Simulation summary

crystal & space group & system & theory & result \\
\hline
Hg$_3$BeTeS$_3$ & Amm2, #38 & - & mBEEF & harmonic average of the effective mass of holes over crystal directions 0.152 m_0; BeHg$_3$Te$_4$–BeHg$_3$S$_4$ mixing energy (Amm2 endmembers as reference) -12.88 meV/atom \\
VTe$_2$H & R3m, #160 & ultrathin sheet, 3-layer & r2SCAN+D3(BJ) & harmonic average of the effective mass of holes over crystal directions 0.353 m_0 \\